Computed values

A (1 1 0) slab of Sr-Pd-Al compound SrPd2Al in Pnma, no. 62 was studied in DFT (r2SCAN), where its E_vac − EF equals 3.30 eV.

A (1 3 0) slab of Ti4SiN2 in Cmcm, no. 63 was studied in DFT (r2SCAN), where its energy of adsorption of CO (r²SCAN meta-GGA) equals -2.378 eV.

Within r2SCAN+U, the lanthanum copper oxide LaCu7O12 in Im-3, no. 204 is found to have a net spin moment of 0.00 μB/atom.

Within PBE0, Ba2Zn2(AsO4)2(TeO3) in P21/c, no. 14 is found to have a mean atomic volume of 16.0 Å3/atom.

A neutral O vacancy in barium ruthenium oxide Ba2Ru7O18 in P-1, no. 2 was studied in DFT (r2SCAN), where its total magnetic moment difference (cell with one vacancy minus perfect cell) equals 0.01 Bohr magnetons.

A (0001) slab of Li-Ni-Al compound Li3Ni2Al4 in P-3m1, no. 164 (nonmagnetic calculation) was studied in DFT (r2SCAN), where its E_vac − EF equals 2.58 eV.

Within DFT (r2SCAN), the Sr-Pt-In compound SrPtIn in Pnma, no. 62 is found to have a G of 28 GPa and a Young modulus of 74 GPa.

In the lab, GaP (F-43m) shows a cohesive energy of 3.56 eV per atom. In the lab, GaP (cubic -43m, F-43m) shows a density of 4130 kg/m³. Within r2SCAN+rVV10, wurtzite gallium(III) phosphide in P63mc, no. 186 is found to have a mass density of 4.16 g/cm^3, an energy relative to competing phases of 10 meV per atom and a cohesive energy of 3.79 eV/atom.

Experimentally, Rh7B3 (P63mc) has a band gap of 0 eV (metallic, no gap). Within DFT (r2SCAN), the rhodium boride Rh7B3 in P63mc, no. 186 is found to have a computed VBM–CBM gap of 0.00 eV.

Within DFT (r2SCAN), Hf5NbC6 in C2/m is found to have a net spin moment of 0.00 μB/atom.

the Ti-V-Ir compound Ti5VIr6 in Immm, no. 71 was studied in DFT (r2SCAN), where its mean atomic volume equals 14.7 Å3/atom.

Within DFT (r2SCAN), an interstitial C atom in indium aluminum oxide In2Al4O9 in P-3c1, no. 165 is found to have a V(host + one C atom) − V(host) of 20.5 Å^3 and a difference in total cell magnetic moment (with minus without one interstitial C atom) of 0.00 Bohr magnetons.

Within hybrid DFT (HSE06), Mg2ZnS3 in Cmc21 is found to have a computed direct band gap of 4.23 eV.

Within DFT (r2SCAN), the La-Cu-Al compound LaCu11Al in C2/m, no. 12 is found to have a transport spin polarization (negative if minority spins dominate) of 0.00 %, a minimum plasma frequency over all directions of 3.52 eV, a largest plasma energy ħω_p along any direction of 4.72 eV, a product of bulk resistivity and electron mean free path of 15.5 10⁻¹⁶ Ω m², a ρλ figure of merit along the optimum axis of 13.1 10⁻¹⁶ Ω m² and a ρλ figure of merit along the least favorable axis of 20.6 10⁻¹⁶ Ω m².

Within the study of a defect (r2SCAN, along one configuration coordinate), Cu on the Zn site in calcium zinc oxysulfide in P63mc, no. 186 is found to have a full width at half-maximum (FWHM) of the defect-related PL band at 300 K of 0.44 eV and a Huang-Rhys factor of the defect of 11.3.

Within DFT (r2SCAN), the copper mercury aluminum sulfide CuHg2AlS4 in I-4, no. 82 is found to have a mass density of 5.90 g/cm^3, an energy relative to competing phases of 16 meV per atom and a cohesive energy of 3.12 eV/atom.

Within a fit to the RPA's screening (on r2SCAN's bands), Ca2CdSb2 in Pnma is found to have an inverse screening length μ of 1.16 Å⁻¹.

Within the study of a defect (r2SCAN, against HSE06's band edges), interstitial Ag in Sc2Ge2O7 in Fd-3m is found to have a ΔHf of the defect at EF = E_VBM + Eg/2 in its most favorable growth limit of 6.08 eV and a formation energy of the interstitial with the Fermi level at midgap, referenced to the pure element of 6.08 eV.

Within derived from r2SCAN, and from the RPA on the lowest face (on RPBE's orbitals, with r2SCAN's relaxation), rock-salt ZnO in Fm-3m is found to have a KIc (Griffith, RPA) of 0.576 MPa √m.

An interstitial Be atom in hafnium aluminum carbide HfAl4C4 in P-3m1, no. 164 was studied in DFT (r2SCAN), where its E_bind (single Be interstitial) equals 0.87 eV, its V(host + one Be atom) − V(host) equals 3.0 Å^3 and its difference in total cell magnetic moment (with minus without one interstitial Be atom) equals 0.00 Bohr magnetons.

Within the study of a defect (r2SCAN+rVV10, against HSE06's band edges), Cl on the Se site in SiSeS in P21/c, no. 14 is found to have a ΔHf of the defect at EF = E_VBM + Eg/2 in its most favorable growth limit of 1.69 eV.

Within DFT (r2SCAN), the scandium indium sulfide ScInS2 in P63/mmc, no. 194 is found to have a mean atomic volume of 22.5 Å3/atom.

Within DFT (r2SCAN), the manganese ruthenium germanide Mn2RuGe in F-43m, no. 216 is found to have a mean energy for a set of vacant lattice sites of -0.26 eV.

Within hybrid DFT (HSE06), the strontium iron iridium oxide SrFeIrO6 in P312, no. 149 is found to have a computed direct band gap of 1.36 eV.